MgCdBe$_2$Te$_4$ (P3m1) by HSE06 hybrid DFT (remark: doubtful) → electron effective mass 0.22 m0
KAlSe$_2$ (I4/mcm) by DFT (PBEsol) → calculated band gap E$_g$ 2.85 eV
Zr$_3$TiAs$_4$ (P3m1) by r2SCAN meta-GGA → c$_{33}$ 216.8 GPa, c$_{44}$ 113.9 GPa, Poisson's ratio ν$_H$ in the Hill approximation 0.257, polycrystalline longitudinal sound velocity 5.831 km/s, shear sound speed (polycrystalline) 3.337 km/s, Debye temperature from elastic constants 408.9 K
NbGe (Immm), uniaxial strain ε = +0.75% along [100] by r2SCAN meta-GGA → average DOS within approximately ±0.2 eV of the Fermi level 0.266 states/eV per atom, mean Fermi speed 3.488 10⁵ m/s, strain-induced change in total energy 0.415 meV per atom, tension-positive uniaxial stress 1.160 GPa
SiGe$_3$ (P$\bar{4}$m2) by HSEsol → calculated E$_g$ (direct) 1.180 eV
InMnGaCl6 (P312), spins alternating (10-11) planes by DFT (PBEsol) → mass per unit volume 3.153 g cm⁻³, average nearest-neighbor distance 2.476 Å
C$_7$H$_4$Cl$_2$O (P2$_1$) by rVV10 → G$_{VRH}$ 4.33 GPa, Hill-averaged Young's modulus 11.81 GPa, Poisson's ratio ν$_H$ in the Hill approximation 0.364
Ru$_2$PdNi$_3$GeSi$_2$ (Amm2), ordered Amm2 structure with 67% unlike-atom pairs by r2SCAN meta-GGA → average DOS within approximately ±0.4 eV of the Fermi level 0.561 states/eV per atom
GdSc$_2$ZnN (P4/mmm), 10 GPa by LDA+U → average DOS within approximately ±0.2 eV of the Fermi level 0.716 states/eV per atom, spin polarization P close to the Fermi level -17.34 %, max. atomic spin moment m$_s$ 6.955 μB
Co$_3$CuAl$_3$ (R3m), uniaxial strain ε = +3% along [0001] by PET-OMat-S (machine-learned potential) → cell volume per atom 12.9 Å³/atom
Ni$_2$Fe (P2/m) by MACE-MPA-0 (machine-learned potential) → G$_{VRH}$ 89.96 GPa, Hill-averaged Young's modulus 233.1 GPa, Poisson's ratio ν$_H$ in the Hill approximation 0.296, polycrystalline longitudinal sound velocity 6.040 km/s, shear sound speed (polycrystalline) 3.252 km/s, Debye temperature from elastic constants 482.1 K
Ag$_4$Co (Ibam), +1.5% [100] uniaxial strain, lateral dimensions fixed by DFT (PBEsol) → calculated band gap E$_g$ 0.00 eV
Ti3NbMn4 (C2/m) by r2SCAN+rVV10 → cell volume per atom 13.2 Å³/atom
Ta$_2$PtSiGe (I4/m) by DFT (PBEsol) → cell volume per atom 15.3 Å³/atom
Pt$_9$LiAg$_2$ (P$\bar{3}$m1), ε$_{biax}$ = -1.6% in the (0001) plane by r2SCAN meta-GGA → average DOS within approximately ±0.4 eV of the Fermi level 0.709 states/eV per atom, strain-induced change in total energy 9.416 meV per atom, half-trace of the in-plane stress tensor (compression negative) -6.370 GPa
Sr$_3$Cd$_2$SnGe (Imm2) by DFT (PBEsol) → formation energy from the elements -0.49 eV/atom